Computed values

Compound	Space group	System	Theory	Remark	Result	experiment
Ti6CSb2	P-62m, #189	neutral Sb vacancy defect, 27-atom cell, μi = μi(pure element)	r2SCAN meta-GGA	-	formation energy E_f 3.4 eV	-
CdAlSbSe(11-20) surface	R3m, #160	slab thickness = 10.8 Å	mBEEF	-	calculated minimum direct band gap 1.656 eV	-
rocksalt SrPo(001) surface	-	slab thickness = 16.9 Å	PBEsol+SOC	-	calculated energy gap 0.9 eV	-
LaYCu2O4(11-20) surface	P-3m1, #164	slab thickness = 7.3 Å	DFT (PBEsol)	-	ionization energy 3.8 eV	-
Sc2NbVO8	Amm2, #38	-	WC	doubtful: it includes the strain energy of another functional's geometry	formation enthalpy -3.0 eV atom⁻¹	-
InAl2As3(010) surface	Pmn21, #31	slab thickness = 12.4 Å	r2SCAN+rVV10	-	E_vac − E_CBM 4.0 eV	-
HfCuSi2	P4/nmm	(100) surface, 7.3 Å film	r2SCAN meta-GGA	-	DOS within ~0.2 eV of EF 0.503 states/eV per atom	-
α-TcCl3	-	-	HSE06+D3(BJ)	doubtful: it includes the strain energy of another functional's geometry	formation enthalpy -0.8 eV atom⁻¹	-
tetragonal SrHfO3	-	Sr-site Mg, 1/6 substitution	PBEsol0	-	calculated width of the largest electronic gap close to EF 6.492 eV; calculated occupied-unoccupied gap 6.492 eV	undoped SrHfO3 (cubic perovskite, Pm-3m): band gap 6.1 eV
Cu4Rh2Ti5Al	I4mm, #107	-	r2SCAN meta-GGA	-	formation enthalpy -0.4 eV atom⁻¹	-
Mg4La2PtAg(010) surface	Amm2, #38	slab thickness = 6.6 Å	HISS	doubtful: it includes the strain energy of another functional's geometry	γ_surf 0.9 J/m²	-
ordered Sn0.4Ge0.6Se0.8Te0.2	Cm, #8	-	PET-MAD-S 1.6 (machine-learned potential)	-	lowest q = 0 optical phonon frequency ν_opt (minus sign if imaginary) 48.69 cm⁻¹	-
Sr2Mg5In3	P-4m2	neutral In-on-Mg antisite (site 4 of 4), 30-atom cell	DFT (PBEsol)	-	DOS within ~0.4 eV of EF 0.485 states/eV per atom	-
PbCd3SSe3	Pmm2	Sb substituting for Pb, 1 in 4	r2SCAN meta-GGA	-	average nearest-neighbor distance at the 4-coordinate dopant site 2.989 angstrom; atomic volume change ΔΩ/Ω0 -2.733 %	-
CaYRhPd	F-43m, #216	neutral Pd vacancy defect, 32-atom simulation cell	r2SCAN meta-GGA	-	DOS within ~0.4 eV of EF 0.435 states/eV per atom	-
CsAg3Br6	P1, #1	-	r2SCAN0	-	calculated width of the largest electronic gap close to EF 2.919 eV	-